Compound	Symmetry	System	Theory	Remark	Result	measured
AuCaSb	P63mc	-	TASK	-	mean density of states in a window of roughly ±0.2 eV centred on EF 0.016 states/eV per atom	-
CdS3SeZn3(010)	Cm	3.9 Å slab	r²SCAN+SOC	doubtful: it includes the strain energy of another functional's geometry	γ_surf 0.37 J/m²	-
AgBaBiS3	P21/m	-	GW (G0W0 from r²SCAN)	-	calculated VBM–CBM gap 1.85 eV	-
Ba4Ni7PtP12	P-1	-	PET-OMat-S (machine-learned potential)	-	bulk elastic modulus 77 GPa	-
S4SiZr	P2/m	-	PET-OMat-S+D3(BJ) (machine-learned potential)	-	cell volume per atom 20.0 Å^3/atom	-
P2Si	-	sulfur-on-phosphorus substitution (S_P) (site 2 of 4) in a sheet, substituted fraction x = 1/32	r²SCAN	-	lattice parameter a 3.470 Å; b-axis length 10.18 Å; out-of-plane distance between the outermost atoms 5.606 Å; average bond length at the dopant site (3 nearest neighbors) 2.263 Å; ΔA_atom/A_atom -0.099 %	-
Ca2MgRh3	-	(10-10) film, about 10 Å thick (on the ordered crystal's own axes), with Sr for the outermost Ca	HISS	-	calculated VBM–CBM gap 0.00 eV	-
rutile O2V	-	yttrium-on-vanadium substitution (Y_V), substituted fraction x = 1/8	r²SCAN	-	mean density of states in a window of roughly ±0.4 eV centred on EF 0.355 states/eV per atom; spin polarization ratio near the Fermi energy 99.16 %; total spin moment ms of the cell 6 μB; largest on-site spin moment 0.940 μB	-
Nb4Ru	P-1	neutral interstitial hydrogen (H_i), Ru-rich limit, 35-atom supercell	PET-OMAD-S (machine-learned potential)	-	formation enthalpy -0.23 eV	-
AgCoF4	Cmmm	-	r²SCAN	not the ground state	ΔHf -1.86 eV per atom	-
Zr2Si	I4/mmm	(001) surface, 7.6 Å film	mTASK	-	calculated VBM–CBM gap 0.00 eV	bulk Zr2Si (tetragonal, I4/mcm): band gap = 0 eV (metallic, no gap)
BGaP2	Pmc21	germanium-on-phosphorus substitution (Ge_P) (site 2 of 2), substituted fraction x = 1/16	mBEEF	-	calculated energy gap between occupied and unoccupied states 0.000 eV	-
Cs4H5K	-	(11-20) thin film, ~9 Å thick, indexed on the ordered crystal's axes, outermost Cs replaced by Rb	HSEsol	-	ionization potential 3.86 eV	-
BNiTa	Cmcm	-	HSE12s	-	mean density of states in a window of roughly ±0.2 eV centred on EF 0.228 states/eV per atom	-
Sc6CoAg2	Amm2	-	r²SCAN	-	lattice parameter a 3.391 Å; b-axis length 14.21 Å; unit cell dimension c 7.801 Å	-
Ga3PtRu2	P4/mmm	manganese-on-ruthenium substitution (Mn_Ru), substituted fraction x = 1/8	r²SCAN+rVV10	-	mean density of states in a window of roughly ±0.4 eV centred on EF 0.325 states/eV per atom; spin polarization ratio near the Fermi energy -12.79 %; total spin moment ms of the cell 3.666 μB; largest on-site spin moment 3.561 μB	-